DFT results

PBEsol on HSE06 geometries predicts that a Ga vacancy with added 2 H (charge -1; 2.4 Å into the amorphous InGaZnO4 from the interface; nearest its centre are H at 1.3 Å, H at 1.4 Å and O at 1.6 Å) in a stack of amorphous SiO2 on amorphous InGaZnO4 (remark: atoms' shifts narrowly missed their lab check; one small model of the interface; includes a wider rearrangement of the stack; atoms move off their sites) has a defect-induced initial-state In 3d core-level shift for one atom 2.9 Å from the defect center of 0.18 eV, a defect-induced initial-state O 1s core-level shift for one atom 3.1 Å from the defect center of 0.58 eV, a defect-induced initial-state O 1s core-level shift for one atom 3.2 Å from the defect center of -0.27 eV, a defect-induced initial-state In 3d core-level shift for one atom 3.2 Å from the defect center of 0.13 eV, a defect-induced initial-state Ga 2p core-level shift for one atom 3.3 Å from the defect center of -0.36 eV and a defect-induced initial-state Ga 2p core-level shift for one atom 3.5 Å from the defect center of -0.28 eV.